DFT results

r2SCAN molecular dynamics predicts that the recoil ejection of AlCl from the surface of initially bare Al(111), then modified (added Cl: 10.9 per nm²) (kick along the outward normal to the group fragment of 1 Al and 1 Cl as a whole with ligands that it shared with its neighbours, which has 7 Al-Al and 1 Cl-Al bonds to the surface and whose Al lies 5.66 Å below the highest atom, 0.83 nm² cell at 0 K, one trajectory after a recoil of 3.125 eV) has a magnetic moment within the fragment of 1 Al and 1 Cl's atomic spheres (at 17.06 fs) of 0.00 μB, a magnetic moment within the fragment of 1 Al and 1 Cl's atomic spheres (at 36.17 fs) of 0.00 μB, a magnetic moment within the fragment of 1 Al and 1 Cl's atomic spheres (at 57.13 fs) of 0.00 μB, a magnetic moment within the fragment of 1 Al and 1 Cl's atomic spheres (at 81.34 fs) of 0.00 μB, a magnetic moment within the fragment of 1 Al and 1 Cl's atomic spheres (at 111.74 fs) of 0.00 μB and a magnetic moment within the fragment of 1 Al and 1 Cl's atomic spheres (at 145.71 fs) of 0.00 μB.